First-principles data

With HSE, we obtain for AcSn2Br7 [Cc] a calculated band gap of 3.6 eV.
Calculations on NiZr4S8 [P21/m] with r²SCAN yield a calculated band gap of 0.5 eV.
Calculations on BaCaHf2O6 [Pmc21] with HSE yield a calculated band gap of 5.7 eV.
Calculations on IF7 [Aea2] with r2SCAN+rVV10 yield a calculated band gap of 2.7 eV.
With r²SCAN, we obtain for NaEuIr4P4 [P4/mmm] a calculated band gap of 0.0 eV.
Calculations on Na3Mg2Cd4P5 [R-3m] with r²SCAN yield a calculated band gap of 0.6 eV.
Calculations on Mn6OsIr6 [I4mm] with r²SCAN yield a calculated band gap of 0.0 eV.
With HSE, we obtain for KCuSe [P63/mmc] a calculated band gap of 1.4 eV.
With evGW0, we obtain for Na4SiO4 [P-1] a calculated band gap of 7.2 eV.
With DD-r2SCANH with spin-orbit coupling, we obtain for Pb2ThSi2O8 [P3] a calculated band gap of 4.9 eV.
With r2SCANh, we obtain for TlAgSe [P4/nmm] a calculated band gap of 1.1 eV.
Calculations on Rb3La2Sb3 [Pmmn] with HSE yield a calculated band gap of 1.0 eV.
Calculations on POBr3 [Pnma] with HSE06+D3 yield a calculated band gap of 4.7 eV.
When KClO4 (Pnma) is measured, the band gap is 6.0 eV (approximate value). Calculations on potassium perchlorate [P41212] with evGW0 yield a calculated band gap of 10.4 eV.
Calculations on ErBi2O4I [P4/mmm] with r2SCAN+rVV10 (remark: 4f levels left out) yield a calculated band gap of 1.9 eV.
With GW (G0W0@r2SCAN), we obtain for LuHf2TaO8 [P1] a calculated band gap of 5.6 eV.
With HSE, we obtain for TaTeBr3 [P2/c] a calculated band gap of 1.7 eV.
With r2SCANh, we obtain for NdCrOS [R-3m] (remark: 4f levels left out) a calculated band gap of 1.2 eV.
With DD-RSH-CAM with spin-orbit coupling, we obtain for Sr2PCl [R-3m] a calculated band gap of 2.7 eV.
Calculations on potassium hydrosulfide [P21/m] with r2SCANh yield a calculated band gap of 4.5 eV.
Calculations on Li2AgAlP2 [P-4m2] with HSE yield a calculated band gap of 1.6 eV.
Calculations on Sc2MgSi2 [P4/mbm] with r²SCAN yield a calculated band gap of 0.0 eV.
Calculations on SrHf(BO3)2 [R-3] with DD-r2SCANH with spin-orbit coupling yield a calculated band gap of 8.8 eV.
Calculations on Yb2Be2Al2O7 [R-3m] with GGA-PBE yield a calculated band gap of 0.0 eV.